Computed values

Calculations on CsRu(NH<sub>3</sub>)<sub>6</sub>(ClO<sub>4</sub>)<sub>2</sub>Cl<sub>2</sub> [No. 148] with r2SCAN+rVV10 yield a magnetic moment of 0.03 Bohr magnetons per atom.
Calculations on Fe<sub>6</sub>AlSi<sub>5</sub> [No. 71] with r2SCAN yield a magnetic moment of 0.00 Bohr magnetons per atom.
Calculations on PbOsO<sub>4</sub> [No. 63] with r2SCAN yield a magnetic moment of 0.00 Bohr magnetons per atom.
With r2SCAN, we obtain for MnCrN<sub>2</sub> [No. 194] a magnetic moment of 0.00 Bohr magnetons per atom.
With r2SCAN, we obtain for CoNi<sub>12</sub>Ge<sub>3</sub> [No. 123] a magnetic moment of 0.34 Bohr magnetons per atom.
With r2SCAN+U, we obtain for LiMn<sub>2</sub>SbO<sub>6</sub> [No. 146] a magnetic moment of 0.80 Bohr magnetons per atom.
Calculations on Na2CuNiF6 [P21/c] with r2SCAN+U yield a magnetic moment of 0.00 Bohr magnetons per atom.
Calculations on Sc<sub>2</sub>FeGa<sub>8</sub> [No. 123] with r2SCAN yield a magnetic moment of 0.00 Bohr magnetons per atom.
Calculations on La<sub>5</sub>Sn<sub>2</sub>Sb<sub>2</sub> [No. 64] with r2SCAN+rVV10 yield a magnetic moment of 0.10 Bohr magnetons per atom.
With r2SCAN, we obtain for Ni<sub>2</sub>InSe<sub>3</sub> [No. 164] a magnetic moment of 0.00 Bohr magnetons per atom.
Calculations on FePd<sub>12</sub>Ga<sub>3</sub> [No. 123] with r2SCAN yield a magnetic moment of 0.00 Bohr magnetons per atom.
Calculations on Co<sub>2</sub>Ni [No. 12] with r2SCAN yield a magnetic moment of 1.44 Bohr magnetons per atom.
Calculations on NaV<sub>2</sub>O<sub>4</sub> [No. 59] with r2SCAN+U yield a magnetic moment of 0.43 Bohr magnetons per atom.
With r2SCAN, we obtain for Ti8RhBi2 [C2/m] a magnetic moment of 0.00 Bohr magnetons per atom.
With r2SCAN+U+rVV10, we obtain for NH<sub>4</sub>CoPO<sub>4</sub>·H<sub>2</sub>O [No. 62] a magnetic moment of 0.00 Bohr magnetons per atom.
With r2SCAN+rVV10, we obtain for K3NpTi2Se6 [C2/m] a magnetic moment of 0.50 Bohr magnetons per atom.